Calculated properties

FeCo5 (#65)
functional: DFT-r2SCAN
nearest-neighbour Co–Co distance: 2.41 angstrom
shortest Fe–Co distance: 2.42 angstrom

Ti3NbPd12 (P4/mmm)
functional: DFT-r2SCAN
shortest Ti–Pd distance: 2.73 angstrom
shortest Nb–Pd distance: 2.76 angstrom
nearest-neighbour Pd–Pd distance: 2.76 angstrom

Mg3FeSi2O8 (#26)
functional: r2SCAN+U
shortest Si–O distance: 1.61 angstrom
shortest Mg–O distance: 2.05 angstrom
shortest Fe–O distance: 2.07 angstrom

La2Pd2Al (#127)
functional: DFT-r2SCAN
nearest-neighbour Pd–Pd distance: 2.86 angstrom
shortest La–Pd distance: 2.89 angstrom
shortest Pd–Al distance: 3.00 angstrom

KPu2Br6 (P-31m)
functional: r2SCAN+U
shortest Pu–Br distance: 2.96 angstrom
shortest K–Br distance: 3.32 angstrom

Sr2Ga2F10·H2O (#64)
functional: DFT-r2SCAN
shortest O–H distance: 0.99 angstrom
shortest H–F distance: 1.62 angstrom
shortest Ga–F distance: 1.86 angstrom
shortest Sr–F distance: 2.46 angstrom

TlAgO(SeO4) (#15)
functional: DFT-r2SCAN
shortest Se–O distance: 1.65 angstrom
shortest Tl–O distance: 2.03 angstrom
shortest Ag–O distance: 2.25 angstrom

Sr2PbHfO6 (#14)
functional: DFT-r2SCAN
shortest Hf–O distance: 2.08 angstrom
shortest Pb–O distance: 2.17 angstrom
shortest Sr–O distance: 2.51 angstrom

VWMo2 (Fm-3m)
functional: DFT-r2SCAN
shortest V–Mo distance: 2.70 angstrom
shortest W–Mo distance: 2.70 angstrom

NpMoC2 (Pnma)
functional: DFT-r2SCAN
shortest Mo–C distance: 2.11 angstrom
shortest Np–C distance: 2.41 angstrom

C8H16CuF6N4O4V (P2/c)
functional: r2SCAN+rVV10
shortest H–O distance: 0.97 angstrom
shortest H–C distance: 1.08 angstrom
shortest N–C distance: 1.34 angstrom
shortest H–F distance: 1.71 angstrom
shortest V–F distance: 1.83 angstrom
shortest N–Cu distance: 2.03 angstrom

Zr2TiNi2 (#71)
functional: DFT-r2SCAN
nearest-neighbour Ni–Ni distance: 2.38 angstrom
shortest Ti–Ni distance: 2.39 angstrom
shortest Zr–Ni distance: 2.82 angstrom